DFT results

crystal; space group; case; functional; remark; result
PtAl2 (platinum dialuminide); #225; freestanding 0.94-nm-diameter nanowire oriented along the [100] direction, 24-atom Al16Pt8 repeat unit, axial transport at 300 K; r2SCAN; not checked against measurements; "ballistic conductance G_b 5.19 G₀; ballistic conductance per unit cross-sectional area 0.577 ×10¹⁵ S/m²; per-area ballistic conductance ratio (G/A)/(G/A)_bulk 0.627; conductivity ratio σ/σ_bulk assuming equal, constant relaxation times 0.427"
Ni2Al3; #164; freestanding 0.42-nm-diameter nanowire oriented along the [0001] direction, 5-atom Al3Ni2 repeat unit, axial transport at 300 K; r2SCAN; "not checked against measurements; magnetic here, unlike the bulk, perhaps spuriously; another spin state competes"; "ballistic Landauer conductance at μ − E_F = -0.2 eV 1.94 G₀; ballistic Landauer conductance at μ − E_F = -0.1 eV 2.11 G₀; ballistic Landauer conductance at μ − E_F = +0.1 eV 2.69 G₀; ballistic Landauer conductance at μ − E_F = +0.2 eV 2.86 G₀"
Ru2Al3; #139; freestanding 0.77-nm-diameter nanowire oriented along the [110] direction, 15-atom Al9Ru6 repeat unit, axial transport at 300 K; PBEsol + non-self-consistent spin-orbit coupling on rescaled r2SCAN geometries; not checked against measurements; "ballistic conductance G_b 4.37 G₀; ballistic conductance per unit cross-sectional area 0.729 ×10¹⁵ S/m²; per-area ballistic conductance ratio (G/A)/(G/A)_bulk 1.43; conductivity ratio σ/σ_bulk assuming equal, constant relaxation times 1.35"
Al3Hf; #139; freestanding 1.05-nm-diameter nanowire oriented along the [100] direction, D022, Al15Hf5 per repeat unit (20 atoms), T = 300 K, conduction along the nanowire axis; PBEsol on rescaled r2SCAN geometries; "not checked against measurements; partly reconstructed from the ideal cut"; "ballistic conductance G_b 7.06 G₀; ballistic conductance per unit cross-sectional area 0.632 ×10¹⁵ S/m²; per-area ballistic conductance ratio (G/A)/(G/A)_bulk 1.21; conductivity ratio σ/σ_bulk assuming equal, constant relaxation times 0.823"